r²SCAN+D3(BJ)-ATM predicts that Al2GaTi2Zn (space group P2/m, monoclinic) has a DOS within ~0.4 eV of EF of 0.436 states/eV per atom.
r²SCAN+rVV10 gives Sc substituting for Hf in Hf2Ni3Cu4 (space group C2/m) (1 in 8) (remark: doubtful: it includes the strain energy of another functional's geometry) a substitution energy E_sub of 0.01 eV.
WC predicts that the (010) Ge5S2SeTe2 surface (space group Cm, monoclinic) (7.9 Å thick film) has an IP of 4.81 eV.
DFT (PBEsol) predicts that Ca3LaPt2Si2 (space group Pm, monoclinic) has a mean Ca–neighbor distance (7 nearest neighbors) of 3.128 Å and a mean La–neighbor distance (7 nearest neighbors) of 3.106 Å.
SOGGA gives HfNbO4 (space group P-42_1m, tetragonal) a DOS within ~0.4 eV of EF of 0.565 states/eV per atom.
SevenNet-0 (machine-learned potential) predicts that a neutral vacancy on the Al sublattice (V_Al) in Al2NbTi (space group P4/mmm, tetragonal) (32 atoms per supercell, pure elements as reference) has a formation energy of 2.65 eV.
hybrid DFT (HSE06) gives AuBa2P (space group Fm-3m, cubic) a volume of 30.6 Å3/atom.
DFT (r2SCAN) predicts that the (11-20) surface of CsCdBiBr6 (space group P312) (3.6 Å film) has an IP of 6.74 eV.
WC predicts that InSSe2Y4 (space group I4/mmm, tetragonal) (remark: doubtful: it includes the strain energy of another functional's geometry) has an enthalpy of mixing ΔH_mix from the I4/mmm end members Y4InSe3 and Y4InS3 of 1.670 meV atom⁻¹.
DFT (PBEsol) gives Ag2S2SeTe (space group Cmc2_1, orthorhombic) a theoretical widest gap in the density of states around EF of 0.958 eV and a theoretical HOMO-LUMO gap of 0.958 eV.
r²SCAN+D3(BJ) gives Hg2MgO3 (space group P1, triclinic) a mass per unit volume of 9.395 g/cm^3, an average nearest-neighbor distance of 2.040 Å, a lattice parameter a of 3.319 Å, a b-axis length of 5.950 Å, a c lattice constant of 8.794 Å and a mean Hg–neighbor distance (2 nearest neighbors) of 2.100 Å.
vdW-DF3-opt1 gives the (111) surface of Mg6In2N (space group Fm-3m) (20.4 Å film) (remark: doubtful: it includes the strain energy of another functional's geometry) a surface energy per unit area of 0.69 J/m^2.